Computed values

At the DFT-r2SCAN level, filled skutterudite ThFe₄P₁₂ shows a nearest-neighbour Fe–P distance of 2.24 Å and a nearest-neighbour Th–P distance of 2.98 Å. According to DFT-r2SCAN, Ba3Sc2O5Se (P4/mmm) has a nearest-neighbour Sc–O distance of 1.98 Å, a nearest-neighbour Ba–O distance of 2.70 Å and a nearest-neighbour Ba–Se distance of 3.46 Å. At the DFT-r2SCAN level, AgMoO₃F (P2₁/m, No. 11) shows a nearest-neighbour Mo–O distance of 1.69 Å, a nearest-neighbour Mo–F distance of 2.05 Å and a nearest-neighbour Ag–O distance of 2.34 Å. According to DFT-r2SCAN, KZn₄Sb₃O₁₂ (R3, No. 146) has a nearest-neighbour Sb–O distance of 1.94 Å, a nearest-neighbour Zn–O distance of 1.94 Å and a nearest-neighbour K–O distance of 2.71 Å. At the DFT-r2SCAN level, BaSrCuO₃ (C2/m, No. 12) shows a nearest-neighbour Cu–O distance of 1.93 Å, a nearest-neighbour Sr–O distance of 2.53 Å and a nearest-neighbour Ba–O distance of 2.63 Å. According to r2SCAN+rVV10, InSb₄Te₇ (P3̄m1, No. 164) has a nearest-neighbour Sb–Te distance of 3.00 Å and a nearest-neighbour In–Te distance of 3.07 Å. At the DFT-r2SCAN level, ordered Mg₀.₉₃₇₅Zn₀.₀₆₂₅O (P4/mmm, No. 123) shows a nearest-neighbour Mg–O distance of 2.08 Å and a nearest-neighbour Zn–O distance of 2.13 Å. At the r2SCAN+U level, cubic perovskite LaCrO₃ shows a nearest-neighbour Cr–O distance of 1.94 Å and a nearest-neighbour La–O distance of 2.74 Å. At the r2SCAN+rVV10 level, Pt₂S₃ (R3̄m, No. 166) shows a nearest-neighbour Pt–S distance of 2.31 Å. According to DFT-r2SCAN, PbBAsO5 (P31) has a nearest-neighbour B–O distance of 1.44 Å, a nearest-neighbour As–O distance of 1.65 Å and a nearest-neighbour Pb–O distance of 2.51 Å. According to r2SCAN+U, CaNiPd₃O₈ (R3̄m, No. 166) has a nearest-neighbour Pd–O distance of 2.01 Å, a nearest-neighbour Ni–O distance of 2.09 Å and a nearest-neighbour Ca–O distance of 2.39 Å. According to DFT-r2SCAN, Cu₈O₇ (Cm, No. 8) has a nearest-neighbour Cu–O distance of 1.84 Å. At the DFT-r2SCAN level, RhAsS (Pca2₁, No. 29) shows a nearest-neighbour As–S distance of 2.29 Å and a nearest-neighbour Rh–S distance of 2.42 Å. At the r2SCAN+U level, BaCr₂O₄ (Pmmn, No. 59) shows a nearest-neighbour Cr–O distance of 1.97 Å and a nearest-neighbour Ba–O distance of 2.53 Å. According to r2SCAN+U, MnPtO₄ (Cmmm, No. 65) has a nearest-neighbour Mn–O distance of 1.89 Å and a nearest-neighbour Pt–O distance of 1.98 Å. At the DFT-r2SCAN level, LiCaMgSiN₃ (C2/m, No. 12) shows a nearest-neighbour Si–N distance of 1.72 Å, a nearest-neighbour Li–N distance of 2.01 Å, a nearest-neighbour Mg–N distance of 2.06 Å and a nearest-neighbour Ca–N distance of 2.49 Å. According to r2SCAN+rVV10, Pb6S5 (C2/m) has a nearest-neighbour Pb–S distance of 2.92 Å. According to DFT-r2SCAN, BaY2PtO5 (P4/mbm) has a nearest-neighbour Pt–O distance of 2.01 Å, a nearest-neighbour Y–O distance of 2.22 Å and a nearest-neighbour Ba–O distance of 2.94 Å. At the DFT-r2SCAN level, Na₂PtC₂ (P3̄m1, No. 164) shows a NN C–C separation of 1.26 Å, a nearest-neighbour Pt–C distance of 1.96 Å and a nearest-neighbour Na–C distance of 2.65 Å. According to DFT-r2SCAN, InMo₄O₆ (P4/mbm, No. 127) has a nearest-neighbour Mo–O distance of 2.04 Å and a nearest-neighbour In–O distance of 2.40 Å. At the DFT-r2SCAN level, SrRuF₆ (P1̄, No. 2) shows a nearest-neighbour Ru–F distance of 1.88 Å and a nearest-neighbour Sr–F distance of 2.66 Å. At the DFT-r2SCAN level, CrVO4-type InPO₄ shows a nearest-neighbour P–O distance of 1.51 Å and a nearest-neighbour In–O distance of 2.08 Å. At the DFT-r2SCAN level, GeSi₂S₆ (C2/c, No. 15) shows a nearest-neighbour Si–S distance of 2.12 Å and a nearest-neighbour Ge–S distance of 2.22 Å. At the r2SCAN+U level, AlVSbO₆ (P4₂nm, No. 102) shows a nearest-neighbour Al–O distance of 1.89 Å, a nearest-neighbour V–O distance of 1.92 Å and a nearest-neighbour Sb–O distance of 1.97 Å. At the r2SCAN+rVV10 level, Ba₂NiP₂ (C2/m, No. 12) shows a nearest-neighbour Ni–P distance of 2.23 Å and a nearest-neighbour Ba–P distance of 3.20 Å. At the r2SCAN+U level, BaMn₃(P₂O₇)₂ (P2₁/c, No. 14) shows a nearest-neighbour P–O distance of 1.51 Å, a nearest-neighbour Mn–O distance of 2.16 Å and a nearest-neighbour Ba–O distance of 2.72 Å. According to DFT-r2SCAN, SiO₂ (C222₁, No. 20) has a nearest-neighbour Si–O distance of 1.60 Å. At the DFT-r2SCAN level, bridgmanite (MgSiO₃) shows a nearest-neighbour Si–O distance of 1.78 Å and a nearest-neighbour Mg–O distance of 2.02 Å. According to DFT-r2SCAN, Gd3(SeO3)4F (P63mc) has a nearest-neighbour Se–O distance of 1.69 Å and a nearest-neighbour Gd–F distance of 2.36 Å. According to DFT-r2SCAN, Sr₂Zn₃O₅ (Immm, No. 71) has a nearest-neighbour Zn–O distance of 1.94 Å and a nearest-neighbour Sr–O distance of 2.58 Å. At the DFT-r2SCAN level, CaYO₂(O₂) (Cm, No. 8) shows a NN O–O separation of 1.33 Å, a nearest-neighbour Y–O distance of 2.15 Å and a nearest-neighbour Ca–O distance of 2.26 Å. At the r2SCAN+rVV10 level, ordered Hg₀.₅Cd₀.₅S (R3m, No. 160) shows a nearest-neighbour Cd–S distance of 2.53 Å and a nearest-neighbour Hg–S distance of 2.55 Å.